Relaxed structures from a DFT study of interstitial Ti at the 30° Shockley partial in Ge (Fd-3m)

They can include metastable forms and reference structures, such as a clean host or a free molecule. Learned potentials proposed many of the starting structures, and made any amorphous part.

The defect in the dipole's cell (Ge576Ti, charge +1, net moment 3 μB), relaxed in r2SCAN:
577
Lattice="21.4749 -19.7064 0.976 20.3655 19.7064 -0.8394 0 0 16.0607" pbc="T T T"
Ge 12.526 9.411 -0.353
Ge 28.772 10.254 -0.283
Ge 17.227 6.142 -0.162
Ge 26.493 6.964 -0.195
Ge 26.473 9.413 -0.201
Ge 14.861 10.229 -0.212
Ge 14.882 12.7 -0.193
Ge 21.941 2.86 -0.057
Ge 17.279 3.684 -0.094
Ge 24.243 3.687 -0.086
Ge 24.189 6.14 -0.139
Ge 19.549 6.956 -0.134
Ge 19.53 9.414 -0.148
Ge 21.849 10.232 -0.145
Ge 21.857 12.691 -0.114
Ge 17.225 13.509 -0.12
Ge 24.172 13.513 -0.143
Ge 17.298 15.97 -0.066
Ge 24.209 15.97 -0.075
Ge 19.635 16.811 -0.023
Ge 19.743 -0.417 0.083
Ge 15.199 0.402 0.072
Ge 22.04 0.405 0.058
Ge 26.869 -2.86 0.25
Ge 12.934 -0.431 0.152
Ge 12.969 -2.901 0.286
Ge 29.307 -6.942 0.425
Ge 31.633 -3.53 0.38
Ge 10.748 -6.303 0.459
Ge 31.638 -6.074 0.505
Ge 10.741 -3.897 0.459
Ge 8.411 -7.022 0.583
Ge 6.144 -2.896 0.702
Ge 34.039 -2.765 0.796
Ge 6.204 -0.41 0.878
Ge 3.949 0.428 0.976
Ge 41.3 -0.422 1.109
Ge 39.02 0.43 1.163
Ge 4.232 2.885 1.203
Ge 34.276 -0.352 1.34
Ge 6.602 3.683 1.282
Ge 6.642 6.15 1.369
Ge 34.566 3.772 1.492
Ge 34.585 6.211 1.537
Ge 8.993 6.927 1.581
Ge 11.345 10.185 1.646
Ge 32.261 3.005 1.711
Ge 13.715 6.131 1.749
Ge 29.958 7.012 1.667
Ge 29.944 9.451 1.693
Ge 9.6 -0.655 1.793
Ge 11.434 2.808 1.753
Ge 13.755 3.665 1.832
Ge 27.666 6.159 1.8
Ge 16.043 6.954 1.83
Ge 16.035 9.418 1.81
Ge 25.316 10.227 1.817
Ge 25.316 12.676 1.844
Ge 18.458 2.861 1.937
Ge 25.416 2.869 1.92
Ge 20.77 3.68 1.94
Ge 27.707 3.706 1.851
Ge 20.715 6.135 1.882
Ge 23.027 6.954 1.87
Ge 23.005 9.408 1.858
Ge 18.364 10.233 1.857
Ge 18.382 12.695 1.89
Ge 20.708 13.517 1.904
Ge 30.096 -0.378 1.99
Ge 25.547 0.413 2.008
Ge 20.76 15.975 1.979
Ge 23.081 16.807 1.957
Ge 16.286 -0.421 2.133
Ge 23.248 -0.417 2.054
Ge 11.749 0.381 2.133
Ge 18.585 0.407 2.089
Ge 18.769 -16.805 2.188
Ge 21.092 -15.982 2.17
Ge 21.138 -13.524 2.246
Ge 21.061 -3.69 2.205
Ge 16.419 -2.876 2.223
Ge 23.371 -2.871 2.207
Ge 16.527 -12.684 2.304
Ge 23.464 -12.708 2.263
Ge 16.524 -10.235 2.331
Ge 23.476 -10.247 2.294
Ge 18.835 -9.418 2.291
Ge 25.805 -9.435 2.343
Ge 18.809 -6.964 2.278
Ge 25.787 -6.972 2.322
Ge 14.172 -6.165 2.345
Ge 21.122 -6.146 2.266
Ge 14.127 -3.711 2.291
Ge 28.07 -3.688 2.29
Ge 28.115 -6.15 2.406
Ge 9.582 -3.011 2.433
Ge 30.372 -2.799 2.391
Ge 32.245 0.648 2.355
Ge 30.466 -10.292 2.51
Ge 11.896 -9.459 2.454
Ge 11.882 -7.021 2.479
Ge 32.834 -7.046 2.614
Ge 7.257 -6.218 2.611
Ti 32.892 -4.455 2.658
Ge 7.278 -3.78 2.655
Ge 35.241 -6.187 2.813
Ge 7.579 0.373 2.802
Ge 35.347 -3.658 2.893
Ge 37.698 -2.861 2.947
Ge 2.834 -0.426 2.977
Ge 0.55 0.418 3.038
Ge 37.91 -0.403 3.176
Ge 35.644 0.408 3.275
Ge 7.8 2.821 3.272
Ge 35.704 2.895 3.447
Ge 10.175 6.076 3.627
Ge 33.43 7.013 3.564
Ge 10.172 3.579 3.687
Ge 31.099 3.887 3.686
Ge 31.093 6.294 3.687
Ge 12.514 6.924 3.731
Ge 12.528 9.409 3.705
Ge 28.789 10.237 3.731
Ge 26.505 6.969 3.817
Ge 26.479 9.419 3.813
Ge 14.863 10.234 3.809
Ge 14.95 2.851 3.885
Ge 28.869 2.896 3.853
Ge 17.272 3.676 3.923
Ge 24.252 3.684 3.927
Ge 17.22 6.136 3.855
Ge 24.2 6.139 3.874
Ge 19.542 6.954 3.881
Ge 19.529 9.413 3.867
Ge 21.849 10.233 3.869
Ge 14.895 12.707 3.87
Ge 21.864 12.692 3.899
Ge 17.232 13.513 3.908
Ge 24.182 13.514 3.869
Ge 24.229 15.972 3.934
Ge 28.9 0.424 3.975
Ge 21.949 2.862 3.956
Ge 17.286 15.973 4.004
Ge 19.621 16.811 4.004
Ge 19.792 -0.414 4.085
Ge 26.636 -0.412 4.067
Ge 15.073 0.399 4.12
Ge 22.09 0.408 4.06
Ge 22.219 -16.816 4.171
Ge 17.641 -15.974 4.225
Ge 24.559 -15.99 4.195
Ge 17.591 -3.695 4.231
Ge 24.554 -3.696 4.236
Ge 19.893 -2.869 4.202
Ge 12.766 -0.457 4.231
Ge 17.673 -13.518 4.292
Ge 24.614 -13.53 4.274
Ge 19.988 -12.699 4.264
Ge 26.953 -12.725 4.343
Ge 19.991 -10.241 4.295
Ge 15.367 -9.42 4.348
Ge 22.311 -9.426 4.299
Ge 15.344 -6.971 4.341
Ge 22.287 -6.968 4.284
Ge 24.607 -6.154 4.313
Ge 17.649 -6.149 4.286
Ge 12.97 -2.904 4.307
Ge 26.869 -2.861 4.264
Ge 13.068 -10.262 4.43
Ge 26.971 -10.257 4.367
Ge 29.305 -6.977 4.442
Ge 29.31 -9.454 4.498
Ge 10.7 -6.174 4.483
Ge 10.683 -3.711 4.49
Ge 8.407 -7.022 4.6
Ge 31.639 -6.162 4.63
Ge 31.604 -3.591 4.613
Ge 6.188 -2.926 4.707
Ge 6.401 -0.459 4.823
Ge 34.094 -2.861 4.939
Ge 4.1 0.407 4.941
Ge 32.316 0.642 4.917
Ge 41.235 -0.423 5.173
Ge 4.255 2.875 5.206
Ge 34.452 -0.419 5.252
Ge 38.953 0.425 5.255
Ge 6.616 3.675 5.278
Ge 6.654 6.144 5.374
Ge 34.588 3.781 5.475
Ge 34.593 6.218 5.546
Ge 32.293 2.995 5.594
Ge 9.001 6.929 5.595
Ge 29.953 7.018 5.734
Ge 29.943 9.454 5.735
Ge 11.347 10.243 5.68
Ge 11.403 2.79 5.784
Ge 13.705 6.117 5.773
Ge 27.661 6.159 5.822
Ge 16.036 6.945 5.847
Ge 16.035 9.41 5.829
Ge 25.314 10.225 5.832
Ge 30.258 -0.335 5.912
Ge 18.463 2.862 5.949
Ge 25.412 2.868 5.944
Ge 13.738 3.646 5.854
Ge 27.703 3.705 5.86
Ge 20.717 6.137 5.894
Ge 23.029 6.954 5.879
Ge 23.004 9.407 5.871
Ge 18.365 10.228 5.873
Ge 18.392 12.689 5.91
Ge 25.31 12.673 5.865
Ge 20.716 13.515 5.918
Ge 20.773 3.681 5.951
Ge 20.77 15.974 5.991
Ge 23.094 16.808 5.964
Ge 16.323 -0.422 6.098
Ge 23.222 -0.418 6.102
Ge 18.612 0.408 6.07
Ge 25.512 0.413 6.073
Ge 18.758 -16.808 6.219
Ge 21.084 -15.981 6.195
Ge 21.062 -3.691 6.222
Ge 16.423 -2.877 6.229
Ge 23.372 -2.872 6.224
Ge 21.133 -13.523 6.266
Ge 16.533 -12.68 6.314
Ge 23.459 -12.703 6.283
Ge 16.526 -10.232 6.345
Ge 23.475 -10.242 6.312
Ge 18.837 -9.417 6.308
Ge 18.808 -6.963 6.298
Ge 25.794 -6.964 6.338
Ge 21.12 -6.147 6.285
Ge 14.133 -3.714 6.311
Ge 28.067 -3.672 6.32
Ge 11.573 0.354 6.255
Ge 11.897 -9.463 6.441
Ge 25.806 -9.43 6.363
Ge 11.886 -7.027 6.441
Ge 14.177 -6.168 6.353
Ge 28.128 -6.143 6.421
Ge 30.49 -10.293 6.532
Ge 30.374 -2.755 6.494
Ge 32.856 -6.985 6.637
Ge 7.249 -6.224 6.632
Ge 9.549 -3.001 6.581
Ge 7.255 -3.788 6.703
Ge 35.193 -6.17 6.835
Ge 35.26 -3.705 6.931
Ge 2.904 -0.424 6.935
Ge 7.392 0.411 6.926
Ge 37.608 -2.883 6.991
Ge 0.619 0.418 7.011
Ge 37.748 -0.413 7.242
Ge 9.529 -0.649 7.257
Ge 7.764 2.843 7.306
Ge 35.445 0.449 7.358
Ge 35.657 2.918 7.47
Ge 10.167 6.078 7.648
Ge 33.433 7.014 7.578
Ge 10.153 3.585 7.71
Ge 31.156 3.704 7.685
Ge 31.14 6.166 7.693
Ge 12.523 9.404 7.71
Ge 28.772 10.254 7.747
Ge 12.508 6.924 7.751
Ge 26.493 6.964 7.834
Ge 26.473 9.413 7.828
Ge 14.859 10.225 7.824
Ge 29.064 0.457 7.945
Ge 14.965 2.851 7.897
Ge 28.865 2.904 7.868
Ge 17.279 3.684 7.936
Ge 24.242 3.687 7.943
Ge 17.228 6.141 7.87
Ge 24.188 6.14 7.89
Ge 19.549 6.956 7.896
Ge 19.531 9.414 7.885
Ge 21.85 10.232 7.885
Ge 14.892 12.694 7.86
Ge 21.859 12.69 7.919
Ge 17.23 13.514 7.915
Ge 24.173 13.513 7.888
Ge 21.941 2.86 7.972
Ge 17.3 15.974 7.997
Ge 24.209 15.969 7.956
Ge 19.635 16.809 8.015
Ge 19.743 -0.417 8.113
Ge 26.759 -0.409 8.052
Ge 15.198 0.403 8.102
Ge 22.04 0.405 8.087
Ge 22.237 -16.816 8.18
Ge 17.616 -15.979 8.247
Ge 24.575 -15.99 8.2
Ge 17.582 -3.693 8.246
Ge 19.883 -2.871 8.216
Ge 12.934 -0.431 8.183
Ge 17.66 -13.52 8.31
Ge 24.625 -13.529 8.283
Ge 19.98 -12.702 8.282
Ge 19.991 -10.243 8.311
Ge 22.311 -9.425 8.316
Ge 22.291 -6.966 8.299
Ge 17.637 -6.148 8.303
Ge 24.613 -6.149 8.328
Ge 24.553 -3.69 8.255
Ge 12.969 -2.901 8.315
Ge 26.873 -2.862 8.295
Ge 26.965 -12.726 8.352
Ge 26.983 -10.254 8.38
Ge 13.05 -10.245 8.446
Ge 15.36 -9.427 8.364
Ge 15.332 -6.977 8.358
Ge 29.321 -9.439 8.506
Ge 29.324 -6.955 8.46
Ge 10.748 -6.303 8.489
Ge 10.741 -3.897 8.488
Ge 31.682 -3.606 8.52
Ge 8.411 -7.022 8.613
Ge 31.66 -6.103 8.577
Ge 6.145 -2.896 8.732
Ge 34.051 -2.83 8.914
Ge 6.205 -0.411 8.909
Ge 3.95 0.428 9.008
Ge 41.298 -0.424 9.142
Ge 39.015 0.421 9.205
Ge 4.234 2.886 9.234
Ge 6.603 3.685 9.313
Ge 34.265 -0.381 9.378
Ge 6.647 6.152 9.4
Ge 34.564 3.771 9.522
Ge 34.585 6.21 9.567
Ge 8.996 6.936 9.612
Ge 32.259 3.005 9.742
Ge 29.957 7.014 9.697
Ge 29.944 9.452 9.723
Ge 11.348 10.262 9.679
Ge 9.6 -0.655 9.823
Ge 11.435 2.807 9.785
Ge 13.716 6.129 9.784
Ge 27.665 6.163 9.829
Ge 16.036 9.416 9.844
Ge 25.316 10.227 9.847
Ge 25.414 2.869 9.95
Ge 13.755 3.664 9.866
Ge 27.704 3.711 9.881
Ge 20.715 6.135 9.913
Ge 16.044 6.953 9.862
Ge 23.027 6.954 9.9
Ge 23.006 9.408 9.889
Ge 18.364 10.233 9.889
Ge 18.383 12.694 9.924
Ge 25.316 12.676 9.875
Ge 20.708 13.516 9.936
Ge 30.092 -0.387 10.038
Ge 25.544 0.414 10.038
Ge 18.458 2.861 9.967
Ge 20.77 3.679 9.969
Ge 20.764 15.975 10.012
Ge 23.084 16.807 9.989
Ge 23.246 -0.416 10.084
Ge 18.584 0.407 10.119
Ge 18.767 -16.812 10.223
Ge 21.09 -15.984 10.202
Ge 21.056 -3.69 10.234
Ge 23.365 -2.87 10.236
Ge 16.285 -0.421 10.163
Ge 11.749 0.38 10.164
Ge 21.138 -13.526 10.277
Ge 16.525 -12.684 10.335
Ge 23.464 -12.708 10.294
Ge 23.477 -10.247 10.325
Ge 18.834 -9.418 10.321
Ge 18.808 -6.965 10.308
Ge 21.12 -6.146 10.296
Ge 14.127 -3.711 10.32
Ge 28.079 -3.682 10.341
Ge 16.419 -2.876 10.253
Ge 16.523 -10.235 10.361
Ge 25.806 -9.434 10.374
Ge 25.792 -6.97 10.352
Ge 14.172 -6.164 10.375
Ge 28.121 -6.147 10.435
Ge 30.399 -2.816 10.43
Ge 32.241 0.648 10.379
Ge 30.492 -10.284 10.543
Ge 11.896 -9.459 10.484
Ge 11.881 -7.021 10.509
Ge 9.583 -3.012 10.463
Ge 32.847 -6.958 10.617
Ge 7.257 -6.218 10.642
Ge 7.279 -3.78 10.685
Ge 35.194 -6.166 10.822
Ge 7.58 0.373 10.832
Ge 35.249 -3.698 10.899
Ge 37.617 -2.894 10.98
Ge 2.834 -0.426 11.008
Ge 0.552 0.418 11.069
Ge 37.897 -0.435 11.204
Ge 35.641 0.403 11.301
Ge 7.802 2.822 11.302
Ge 35.7 2.889 11.475
Ge 33.429 7.015 11.593
Ge 10.173 3.581 11.717
Ge 31.098 3.89 11.716
Ge 10.177 6.077 11.656
Ge 31.092 6.296 11.717
Ge 12.518 9.42 11.715
Ge 12.511 6.934 11.761
Ge 26.504 6.971 11.848
Ge 26.479 9.42 11.844
Ge 14.855 10.236 11.836
Ge 28.79 10.237 11.762
Ge 14.951 2.849 11.915
Ge 28.865 2.904 11.883
Ge 17.221 6.135 11.886
Ge 24.2 6.14 11.904
Ge 19.543 6.953 11.912
Ge 19.53 9.411 11.897
Ge 21.849 10.233 11.9
Ge 14.88 12.708 11.865
Ge 21.864 12.692 11.93
Ge 17.219 13.517 11.933
Ge 24.182 13.513 11.901
Ge 28.892 0.436 12.005
Ge 21.949 2.862 11.987
Ge 17.273 3.676 11.954
Ge 24.251 3.685 11.957
Ge 17.279 15.979 12.009
Ge 24.232 15.972 11.965
Ge 19.615 16.81 12.031
Ge 19.791 -0.414 12.116
Ge 26.632 -0.409 12.098
Ge 22.089 0.408 12.09
Ge 22.222 -16.816 12.201
Ge 24.562 -15.987 12.225
Ge 19.89 -2.869 12.231
Ge 15.074 0.398 12.152
Ge 17.637 -15.977 12.254
Ge 17.671 -13.52 12.322
Ge 24.618 -13.526 12.305
Ge 19.986 -12.701 12.294
Ge 19.99 -10.243 12.325
Ge 22.309 -9.427 12.328
Ge 22.285 -6.969 12.313
Ge 24.606 -6.154 12.34
Ge 17.648 -6.149 12.317
Ge 17.589 -3.695 12.261
Ge 24.542 -3.696 12.264
Ge 12.971 -2.904 12.338
Ge 26.851 -2.859 12.294
Ge 12.766 -0.457 12.262
Ge 26.958 -12.717 12.371
Ge 26.982 -10.247 12.396
Ge 15.366 -9.42 12.378
Ge 15.343 -6.971 12.371
Ge 13.068 -10.262 12.46
Ge 29.322 -9.435 12.518
Ge 29.33 -6.952 12.469
Ge 10.7 -6.173 12.514
Ge 10.683 -3.711 12.521
Ge 31.691 -3.603 12.495
Ge 8.408 -7.022 12.631
Ge 31.667 -6.096 12.575
Ge 6.189 -2.926 12.738
Ge 34.08 -2.848 12.896
Ge 6.402 -0.459 12.854
Ge 32.309 0.644 12.944
Ge 4.101 0.408 12.971
Ge 41.233 -0.424 13.201
Ge 4.256 2.877 13.236
Ge 34.445 -0.417 13.28
Ge 38.949 0.419 13.272
Ge 6.617 3.677 13.307
Ge 6.656 6.148 13.403
Ge 34.586 3.783 13.502
Ge 32.291 2.995 13.623
Ge 34.592 6.218 13.575
Ge 9.002 6.936 13.621
Ge 11.342 10.272 13.688
Ge 11.404 2.79 13.814
Ge 13.705 6.118 13.797
Ge 29.953 7.018 13.765
Ge 29.943 9.454 13.766
Ge 30.25 -0.337 13.929
Ge 13.738 3.646 13.883
Ge 27.7 3.711 13.89
Ge 20.717 6.136 13.925
Ge 27.66 6.163 13.852
Ge 16.036 6.946 13.876
Ge 23.029 6.954 13.911
Ge 16.033 9.412 13.851
Ge 23.004 9.407 13.902
Ge 18.364 10.227 13.901
Ge 25.314 10.224 13.864
Ge 18.385 12.688 13.93
Ge 25.31 12.673 13.896
Ge 20.711 13.514 13.947
Ge 18.463 2.862 13.98
Ge 25.41 2.87 13.974
Ge 20.773 3.681 13.983
Ge 20.77 15.973 14.013
Ge 23.094 16.808 13.993
Ge 16.324 -0.423 14.128
Ge 23.219 -0.417 14.133
Ge 18.612 0.408 14.101
Ge 25.508 0.415 14.104
Ge 18.757 -16.813 14.245
Ge 21.082 -15.982 14.224
Ge 21.133 -13.524 14.296
Ge 16.531 -12.679 14.343
Ge 23.459 -12.703 14.312
Ge 23.475 -10.242 14.341
Ge 18.836 -9.417 14.338
Ge 18.807 -6.963 14.328
Ge 21.119 -6.147 14.315
Ge 14.133 -3.714 14.342
Ge 21.057 -3.691 14.252
Ge 28.061 -3.667 14.337
Ge 16.424 -2.878 14.261
Ge 23.365 -2.871 14.253
Ge 11.574 0.354 14.286
Ge 16.525 -10.231 14.375
Ge 25.806 -9.428 14.389
Ge 25.794 -6.964 14.364
Ge 14.177 -6.167 14.384
Ge 28.124 -6.136 14.437
Ge 30.373 -2.775 14.357
Ge 11.897 -9.463 14.472
Ge 11.886 -7.027 14.472
Ge 30.492 -10.283 14.554
Ge 32.845 -6.945 14.625
Ge 9.55 -3.001 14.612
Ge 7.25 -6.224 14.663
Ge 7.256 -3.788 14.734
Ge 35.187 -6.16 14.84
Ge 35.243 -3.692 14.907
Ge 37.598 -2.876 14.996
Ge 2.903 -0.424 14.964
Ge 0.619 0.419 15.037
Ge 7.393 0.411 14.956
Ge 9.529 -0.649 15.287
Ge 37.749 -0.409 15.266
Ge 7.764 2.844 15.335
Ge 35.451 0.462 15.373
Ge 35.659 2.927 15.497
Ge 33.433 7.014 15.608
Ge 10.154 3.586 15.738
Ge 31.156 3.703 15.714
Ge 10.165 6.08 15.673
Ge 31.14 6.165 15.723
Ge 12.507 6.926 15.773
Ge 14.965 2.851 15.926
Ge 28.865 2.904 15.893
Ge 29.062 0.458 15.961
Ge 26.758 -0.407 16.08
Ge 22.238 -16.815 16.208
Ge 24.576 -15.988 16.229
Ge 19.884 -2.871 16.248
Ge 17.618 -15.975 16.272
Ge 17.661 -13.518 16.339
Ge 24.625 -13.527 16.312
Ge 19.98 -12.701 16.311
Ge 19.991 -10.243 16.341
Ge 22.311 -9.425 16.345
Ge 22.292 -6.966 16.328
Ge 17.637 -6.149 16.334
Ge 17.582 -3.694 16.278
Ge 24.551 -3.689 16.28
Ge 26.966 -12.723 16.38
Ge 26.982 -10.249 16.407
Ge 15.361 -9.427 16.395
Ge 15.332 -6.977 16.389
Ge 24.614 -6.149 16.355
Ge 13.051 -10.245 16.476
Ge 29.321 -9.431 16.526
